Simulation summary

formula & symmetry & case & experimental value & theory & result \\
\hline
CdZnCuMgSe$_4$ & I$\bar{4}$ & at a pressure of 4 GPa & - & DFT (r2SCAN) & change in volume -5.880 % \\
CaGa2S4 & Cccm & - & CaGa2S4 (orthorhombic, Fddd): band gap 4.2 eV & DFT (PBEsol) & calculated band gap 2.5 eV \\
Ta$_5$Au intermetallic & Cmmm & - & - & hybrid DFT (HSE06) & calculated band gap 0.0 eV \\
Mn$_9$Co$_2$Pt intermetallic & P$\bar{3}$m1 & - & - & DFT (r2SCAN) & density of states within about 0.4 eV of the Fermi level 1.273 states/eV per atom \\
YLiTeSe & R3m & - & - & DFT (PBEsol) & lowest optical phonon at the zone centre (negative if imaginary) 103.6 cm⁻¹; mean electronic relative permittivity 8.427; long-wavelength refractive index (mean over directions) 2.903; birefringence (extraordinary less ordinary index) -0.332 \\
La$_6$As$_2$Se$_3$S & C2 & - & - & hybrid DFT (HSE06) & calculated band gap 0.0 eV \\
AlCuSiO$_4$ & Imma & - & - & DFT (r2SCAN) & density 4.710 g/cm³; mean distance to the nearest neighbour 1.754 Å; lattice constant a 5.407 Å; lattice constant b 5.989 Å; lattice constant c 7.952 Å; mean distance from the Al site to its 6 nearest neighbours 1.977 Å \\
Sc$_4$SbTe$_4$ & C2/m & - & - & r2SCAN+D3(BJ)-ATM & density of states within about 0.2 eV of the Fermi level 0.336 states/eV per atom \\